First-principles data

Formula; Symmetry; System; Functional; Remark; Result
cubic Sc2O3; -; Pd at the Sc position, site 8a, first coordination shell 6 × O, average site–O distance 2.12 Å; r2SCAN with HSE06 band edges; "less sure for a partly filled d or f shell; the host's gap may be too narrow"; "ε(0/+1) − Ev 2.51 eV; Ec − ε(0/+1) 3.18 eV; ε(-1/0) − Ev 2.83 eV; Ec − ε(-1/0) 2.87 eV"
4H-SiC; -; Si–C complex (Si_{C}–C_{Si}), 4H polytype, charge +1, spin 1/2, on the hexagonal site of C and the quasi-cubic site of Si, about Cs symmetry, nucleus: Si with 3 C at 1.85 to 1.87 Å and 1 Si at 2.26 Å, 2.26 Å from the atom with the most spin, mean of 2 alike; DD-PBE0 on HSE06 geometries; the isotropic part lacks core polarization; "isotropic hyperfine constant a(²⁹Si) -6.80 MHz; anisotropic ²⁹Si hyperfine constant b (A∥ = a + 2b) -15.9 MHz"
RhAl; Pm-3m, #221; Li dissolved, rich limits from the elemental reference phases or the onset of spontaneous vacancy formation, neglecting secondary compound phases; PBEsol on r2SCAN geometries; "the same calculation in r2SCAN missed its lab check; this route is in doubt"; "equilibrium Ea for Rh-vacancy-assisted diffusion from the ground-state site, Rh-rich 8.65 eV; equilibrium activation energy Q for diffusion via Rh vacancies in the Al-rich limit, measured from its lowest-energy site 3.45 eV"
h-BN; P63/mmc, #194; H–O complex (H_{i}–O_{N}), at the measured lattice, charge +1, spin 1/2, about Cs symmetry, nucleus: B with 1 H at 1.35 Å, 2 N at 1.45 Å and 1 O at 1.55 Å, 1.35 Å from the atom with the most spin; DFT-HSE06; -; "¹¹B nuclear quadrupole coupling eQV_zz/h -2.16 MHz; electric field gradient asymmetry parameter 0.68; spin density integrated over the atom's Voronoi cell 0.053 electrons; atomic s spin population ρs (PAW sphere) 0.004 electrons; site-projected net spin of p character (PAW sphere) 0.063 electrons"
In-Ga-Zn oxide (amorphous, 1:1:2 metal atomic ratio); -; "O atom (bonded to 2 Ga and 1 Zn; 3.61 Å from the defect) at an O vacancy (charge +2; the missing O was bonded to 1 In and 2 Ga; nearest metals Ga at 1.8 Å, In at 2.4 Å, Ga at 2.7 Å, Ga at 3.2 Å and In at 3.6 Å)"; LAK on r2SCAN geometries; "such values missed their lab check; a learned potential made the glass"; ¹⁷O QCC (C_Q) 5.34 MHz
an antiparallel bilayer of GaSe-type AlS in AbbA AccA stacking; -; sites lettered from the bottom, anions in capitals; DFT (LDA); not checked against measurements; "energy difference from the AbbA BaaB stacking 45.48 meV per unit cell; interlayer distance between facing atomic planes 3.704 Å"
HfN; Fm-3m, #225; Pd at the Hf position; RPBE on r2SCAN geometries; not checked against measurements; Pd impurity formation energy, referenced to bulk Pd and bulk Hf 3.39 eV
B_Si at the coincidence interface of tetragonal MoSi2(110) with 3C-SiC(111) terminated by Si; -; areal solute density 1/0.71 nm⁻², commensurate 4:9 surface cells, θ = 0.1°, ε(SiC) = -2%, -2.3%; DFT-PBEsol; "not checked against measurements; an idealized interface, with no sites tried inside the SiC; the solute relaxes over 1 Å off that site"; solute segregation energy to the energetically preferred site from a substitutional site in bulk MoSi2 (negative if bound) 0.01 eV
vacuum-separated HfO2 (-111) slab containing 6 cation layers and constructed from the monoclinic structure (space group P21/c); -; clean surfaces, 1 substitutional Ti for Hf in a 44 Å² lateral cell, dopants at the film centre; r2SCAN+rVV10; not checked against measurements; "average change in bond vectors upon doping, cation layer 1 counted inward from the surface, mean over both sides 0.02 Å; average change in bond vectors upon doping, cation layer 2 counted inward from the surface, mean over both sides 0.03 Å; average change in bond vectors upon doping, cation layer 3 counted inward from the surface, mean over both sides 0.05 Å"
hexagonal La2O3; P-3m1; Si on La's site, charge 0, spin 1/2, about Cs symmetry, nucleus: La with 7 O at 2.35 to 2.74 Å, 8.64 Å from the atom with the most spin; r2SCAN on HSE06 geometries; "hardly checked against measurements for such a metal; this charge is never the stable one; probably depends on the cell's size; the orbital term is left out, and may be large; the isotropic part lacks core polarization"; "¹³⁹La isotropic hyperfine coupling constant 12.0 MHz; b(¹³⁹La) (A∥ = a_iso + 2b) -0.30 MHz"
non-crystalline In-Ga oxide of metal composition In:Ga = 1:2; -; "O atom (bonded to 3 Ga; 2.92 Å from the defect) at an O vacancy (charge 0; the missing O was bonded to 3 Ga; nearest metals Ga at 1.6 Å, Ga at 1.7 Å, Ga at 2.3 Å, Ga at 2.9 Å and Ga at 3.1 Å)"; DFT-r2SCAN; "not checked against measurements; a learned potential made the glass; with the core hole its sign may differ"; "initial-state contribution to the O 1s binding energy shift from the average over O atoms in the defect-free film -0.15 eV; initial-state oxygen 1s core-electron binding energy minus that of the same atom without the defect -0.03 eV"
Si3N4; -; Si recoil, β-Si3N4-type, 4 N neighbours, 182-atom cell, 0 K, knock-on launched along four-index [-0.54 0.06 0.49 -1], 34° off the nearest bond, miss distance 0.3 Å to the Si atom 3.0 Å ahead, single run at 97.2 eV recoil energy; DFT-r2SCAN; not checked against measurements; highest potential energy of any trajectory frame, referenced to the ideal crystal 71.72 eV
non-crystalline In-Zn oxide of metal composition In:Zn = 2:1; -; "Zn atom (bonded to 4 O; 3.00 Å from the defect) at an O vacancy holding one H (charge -1; as H on metal; the missing O was bonded to 3 In; nearest metals In at 1.9 Å, In at 2.0 Å, In at 2.7 Å, Zn at 3.0 Å and Zn at 3.1 Å)"; DFT-r2SCAN; "not checked against measurements; a learned potential made the glass; it may ionize in a larger cell; metals trap two of the electrons, and in HSE06 such forms are almost never as stable as charge +1; without the cell's charged background, about 0.2 eV higher per unit of positive charge; with the core hole its sign may differ"; "initial-state contribution to the Zn 1s binding energy shift from the average over Zn atoms in the defect-free film -0.23 eV; initial-state zinc 1s core-electron binding energy minus that of the same atom without the defect 0.07 eV"
TaN; P-6m2, #187; Ge diffusing by the vacancy mechanism, substitutional on the N site, paired with a N vacancy, chemical potentials limited by the elemental phases or spontaneous vacancy formation, competing compounds neglected; PBEsol on r2SCAN geometries; "the same calculation in r2SCAN missed its lab check; may not be converged with the cell's size; diffusion in real samples may be far faster"; "activation energy for diffusion including vacancy formation in the tantalum-rich limit 6.16 eV; activation energy for diffusion including vacancy formation in the nitrogen-rich limit 8.83 eV"
amorphous SiC:H with a hydrogen content of 42 at.% (simulation cell Si40C44H60); -; reaction Si-C + HCl → Si-Cl + H-C of one molecule with one Si-C bond, at a 1.95 Å scissile bond chosen as representative, where the attacked silicon has 1 H and 3 C ligands and the leaving carbon binds 4 Si, its other bonds at 108°, 109° and 110° to this one; PBE0-D3(BJ) on r2SCAN+rVV10 geometries; "the glass is a bond-switching model; the highest of 2 saddles; a higher saddle may lie on the way"; computed HOMO–LUMO gap of the transition-state cell at Γ 3.96 eV
a-InGaZnO4 (low density, 5.24 g/cc); -; "O atom (bonded to 2 Ga and 1 Zn; 2.69 Å from the defect) at an O vacancy with one H 3.1 Å away (charge -1; as H on metal; the missing O was bonded to 1 In, 2 Ga and 1 Zn; the metals nearest to the vacant site are Zn at 1.6 Å, In at 2.0 Å, Ga at 2.3 Å, In at 3.2 Å and Ga at 3.4 Å)"; DFT-r2SCAN; "not checked against measurements; a learned potential made the glass; it may ionize in a larger cell; metals trap two of the electrons, and in HSE06 such forms are almost never as stable as charge +1; without the cell's charged background, about 0.2 eV higher per unit of positive charge; with the core hole its sign may differ"; "initial-state contribution to the O 1s binding energy shift from the average over O atoms in the defect-free film -0.10 eV; initial-state oxygen 1s core-electron binding energy minus that of the same atom without the defect -0.02 eV"
ZrSiO4; I41/amd; Au migration by the interstitial mechanism, path: the lowest for long-range travel along one line, charge +1; DFT-PBEsol; not checked against measurements; "diffusion barrier 0.19 eV; pressure derivative of the migration barrier, dE_m/dP -0.2 Å³; biaxial strain sensitivity of the activation energy for migration, (001) plane, tension positive -11 meV/%; slope of the hopping barrier versus tensile strain for uniaxial loading along [100] -5 meV/%"
Nb4N3; I4/mmm, #139; boron trapped by the nitrogen vacancy, most stable of the nonequivalent N vacancy sites, B neighboring 6 Nb; DFT-r2SCAN; -; "q_Bader(B) -1.59 e; volume of the B atom's Bader basin 10.8 Å³"
bare monoclinic ZrO2(-111); -; Cl atom (bonded to 2 Zr of the surface) of reacted GeCl4 (split into Cl3Ge (on O and Zr) and Cl (on Zr)), coverage 0.75 per nm²; HSE06 ΔSCF on r2SCAN+rVV10 geometries; "not checked against measurements; other products may be lower"; EB(Cl 2p3/2) − EB(Cl 2p3/2, Cl bonded to Ge in GeCl4 gas) -3.22 eV
reaction Rh(MeCp)(chd)* → Rh(MeCp)* + chd* on Rh(211) precovered with 11.2 H per nm²; -; 1.78 nm² cell, chd: 1,3-cyclohexadiene; rev-vdW-DF2; "this method missed its lab check on clean surfaces' barriers; an adsorbate's ring lies on the surface, and has nearly left its metal; DFT didn't follow the whole path; an earlier saddle may be higher"; ETS − EIS, with the adsorbed reactant as initial state 0.84 eV
diffusion of Zr along the Ir(111)–α-quartz SiO2(0001) coincidence boundary, SiO2 being O-terminated; -; 13:4 lattice match, 13.9° rotation, strains of -0.4% and -0.4% in SiO2; RPBE; "the same calculation in r2SCAN missed its lab check; an idealized interface; metastable, as the host can rebuild around the defect; the defect probably lies lower away from the interface; may depend on the cell's width"; "Arrhenius activation energy for diffusion along [-101], including any point-defect formation term 2.28 eV; Arrhenius activation energy for diffusion along [1-21], including any point-defect formation term 2.28 eV; minimum activation energy over directions, referenced to bulk diffusion -1.58 eV; activation enthalpy of s·δ·Dgb relative to volume diffusion, lowest-energy direction -4.97 eV"
RuCl2(CO)3* → RuCl2(CO)2* + CO* on RuAl(100) with Al termination and a CH3 precoverage of 5.6 per nm²; -; supercell area of 1.07 nm²; RPBE//rev-vdW-DF2; "the layer rearranges into a higher form than its reference, and a lower one may exist; it binds differently on the clean surface"; ΔETS relative to the clean surface (gas-phase reference for both) 2.88 eV
near-interface V_O, amorphous Al2O3 on 1L MoS2; -; a-Al2O3, distance to interface 2: 6.3 Å, site coordination: 3 Al, EF = E_VBM(ML MoS2), reference: O2 molecule; r2SCAN+rVV10; "one site in one model; includes a wider rearrangement of the stack; not converged with the cell's size; not checked against measurements"; formation energy (q = 0) 5.85 eV
amorphous HfAl2O5; -; reaction Al-O + H2 → Al-H + H-O of one molecule with one Al-O bond, mean over 3 typical bonds; r2SCAN on r2SCAN+rVV10 geometries; "barely checked against measurements; a learned potential made the glass; probably about 0.2 eV too low, to judge by coupled cluster on molecules; the search is unsure in glasses with a metal; many such bonds gave no path; at some sites the attacked bond doesn't fully break"; transition-state energy relative to the gas-phase molecule and pristine glass 2.73 eV